Calculated properties

Formula; Symmetry; System; Method; Result
hexagonal BaCdBO₃F; P6̄, No. 174; on the lattice of BaZnBO3F; HSE06+BSE; "binding energy of the first direct exciton 0.709 eV; E_opt (first bright exciton) 4.929 eV; refractive index n at 589 nm with electron-hole interaction 1.847"
ScSi2; Cmcm; -; r2SCAN; lowest zone-centre optic mode frequency (negative when imaginary) 158.6 cm⁻¹
rhombohedral cesium potassium sulfide (CsKS); R3̄m, No. 166; -; mBEEF; average volume per atom 40.6 Å³ per atom
RbLaPbF6; P3; -; PBEsol; average volume per atom 15.9 Å³ per atom
rhombohedral ordered Mg₀.₂₅Hg₀.₇₅Se₀.₂₅Te₀.₇₅; R3m, No. 160; -; PBEsol; formation energy per atom -0.33 eV per atom
monoclinic Ag₂HgGeS₃Te; Cm, No. 8; -1.5% biaxial strain in the (001) plane; optPBE-vdW; calculated electronic band gap 0.00 eV
tetragonal magnesium copper boride (MgCu₂B₂); I4/mmm, No. 139; -; r2SCAN; calculated electronic band gap 0.00 eV
hexagonal Zn₂Y intermetallic; P6/mmm, No. 191; -; PBEsol; "bulk resistivity × MFP, directional mean 10.41 10⁻¹⁶ Ω m²; resistivity–mean free path product in the basal plane 13.98 10⁻¹⁶ Ω m²; ρλ product along [001] 6.895 10⁻¹⁶ Ω m²; ν_H 0.257; polycrystalline P-wave velocity 4.617 km/s; aggregate shear-wave velocity V_S 2.639 km/s"
EuNi3; R-3m; -; HSE06; "spin polarization near E_F -37.98 %; largest atomic spin magnetic moment 6.850 Bohr magnetons"
K2CdSiTe4; I-42m; +3.6% shear strain between [110] and [001]; r2SCAN; ε(0) 9.6
monoclinic ordered Cd₀.₂₅Hg₀.₂₅Zn₀.₅Te₀.₅Se₀.₅; P2, No. 3; -; r2SCAN; conduction-band effective mass 0.07 m_e
hexagonal PF₅; P6₃/mmc, No. 194; at 1.5 GPa; PET-MAD-S 1.6+D3(BJ) (machine-learned potential); average volume per atom 11.7 Å³ per atom
cubic VTaNbIr intermetallic; F4̄3m, No. 216; -; r2SCAN; "theoretical density 13.80 g/cm^3; mean nearest-neighbour (NN) spacing 2.724 Å; lattice parameter a 6.290 Å; ⟨d_NN⟩ (V site, 8-fold coordination) 2.724 Å"
tetragonal Au₂PdIn intermetallic; I4̄m2, No. 119; -; LDA (VWN); N(E) within ~0.2 eV of E_F 0.406 states/eV per atom
tetragonal BaPt₂Al₂ intermetallic; I4/mmm, No. 139; -; r2SCAN; "ρ_ab (phonon-limited, 300 K) 11.49 μΩ·cm; phonon-induced electrical resistivity in the c direction at 300 K 40.01 μΩ·cm; e-ph coupling constant 0.348; electron mean free path (EMFP) at 300 K 9.794 nm"
rhombohedral ordered Mg₀.₅Cd₀.₂₅Zn₀.₂₅Se; R3m, No. 160; -; SevenNet-l3i5 (machine-learned potential); lowest zone-centre optic mode frequency (negative when imaginary) 32.65 cm⁻¹